Computed values

| crystal | symmetry | functional | B0 [GPa] |
|---|---|---|---|
| orthorhombic Sc3Sb2Se | Immm | r²SCAN | 74 |